Calculated properties

| Compound | Symmetry | Case | Method | Remark | Result |
|---|---|---|---|---|---|
| AlB₃N₄ | Imm2 | pressurized to 3 GPa | r²SCAN+D3(BJ) | doubtful | hole mass (harmonic mean over directions) 1.085 m_e |
| SnZrSr₂O₆ | I4/m | +2.25% (001) biaxial strain | r²SCAN | doubtful | hole mass (harmonic mean over directions) 2.076 m_e; energy relative to the unstrained cell 11.67 meV/atom |
| Bi2Sb4Se6Te3 | - | sheet, -1.2% biaxial strain in its plane | GLLB-SC | - | hole mass (harmonic mean over directions) 1.680 m_e |
| ScInAl2N4 | Pm | +1.2% uniaxial strain along [010] | GGA-PBE | doubtful | hole mass (harmonic mean over directions) 1.425 m_e |
| NbBiSr₂O₆ | I4/m | pressurized to 7.5 GPa | LDA | - | hole mass (harmonic mean over directions) 0.419 m_e |
| aluminum arsenate | I4̄ | +0.8% (001) biaxial strain | GGA-PBE | doubtful | hole mass (harmonic mean over directions) 6.345 m_e |
| PtHfS₄ | P2/m | - | GGA-PBE | - | hole mass (harmonic mean over directions) 0.580 m_e |
| Sn4S5Se3 | Pm | Pm order with 50% unlike pairs | LDA | - | hole mass (harmonic mean over directions) 0.619 m_e |
| NbPb₂AlO₆ | I4mm | Amm2 configuration, 100% heteroatomic pairs | GGA-PBE | doubtful | hole mass (harmonic mean over directions) 0.457 m_e |
| zinc germanium nitride | R3̄m | +1% (101̄0) biaxial strain | GGA-PBEsol | doubtful | hole mass (harmonic mean over directions) 0.615 m_e |
| SnSi6C7 | R3m | +2% biaxial strain in the (0001) plane | r²SCAN | - | hole mass (harmonic mean over directions) 0.619 m_e; energy relative to the unstrained cell 14.37 meV/atom; mean in-plane stress, positive in tension 10.08 GPa |
| CSiO₄ | F4̄3m | - | GGA-PBEsol | doubtful | hole mass (harmonic mean over directions) 1.417 m_e |
| Ti₂CaSrO₆ | I4̄2m | -3.6% (001) biaxial strain | r²SCAN | - | hole mass (harmonic mean over directions) 0.902 m_e; energy relative to the unstrained cell 32.49 meV/atom; mean in-plane stress, positive in tension -13.09 GPa |
| AgBiO2 | P4mm | - | r²SCAN | doubtful: the gap is so narrow that the bands may be inverted | hole mass (harmonic mean over directions) 0.534 m_e |
| NbTaY₂O₈ | C2 | +1% (001) biaxial strain | GGA-PBE | - | hole mass (harmonic mean over directions) 1.869 m_e |
| LuAlTa2O8 | P2 | - | GGA-PBEsol | - | hole mass (harmonic mean over directions) 1.855 m_e |